First-principles data

At the r²SCAN level, SrCuZn(PO4)2 (P-1) shows an energy above the hull (EAH) of 14 meV/atom, a cohesive energy Ec of 5.15 eV/atom and a volumetric mass density of 4.45 g/cc.

At the r²SCAN+U level, Ca3Fe2Mo2O12 (P1) shows a logarithmic derivative of the magnetic moment with respect to volume of 0.07 and a bulk modulus of 149 GPa.

At the r²SCAN level, RuTa3S6 (P6322) shows a Ru 4d contribution to N(EF) in states per eV per Ru atom of 1.07, a Ta 5d contribution to N(EF) in states per eV per Ta atom of 0.42 and a S 3p contribution to N(EF) in states per eV per S atom of 0.16.

According to HSE, NiPt (C2/m) has a computed bandgap of 0.00 eV. As measured, Pt0.5Ni0.5 (alloy, disordered fcc, Fm-3m) has a band gap of 0 eV (a metal, no gap).